Simulation summary

## Ga3AlP2Sb2 in R3m, +2.4% uniaxial strain along [11-20], other dimensions held
r2SCAN+rVV10 results
E_strained − E_unstrained: 4.801 meV atom⁻¹
uniaxial normal stress (compression negative): 2.672 GPa